[DFT-PBEsol] Ta-Nb-Au-Pb compound TaNb₂Au₆Pb₃ [Cmmm]: V/N = 19.8 Å3/atom
[DFT-r2SCAN] Cd₄SSe₃ [Pmn2₁], at p = 3 GPa: V/N = 26.6 Å3/atom
[PET-MAD-S 1.6 (machine-learned potential)] Ca-Au-Zn-Sn compound CaAuZn₂Sn [I4mm]: E_f = -0.45 eV atom⁻¹
[rev-vdW-DF2] SeS2 [C2], +0.5% uniaxial strain along [010] (remark: doubtful: it relaxed to a cell whose proportions differ from the given one's by over 8%): total energy per atom referenced to zero strain = 0.014 meV atom⁻¹, applied uniaxial stress (σ > 0 for tension) = 0.062 GPa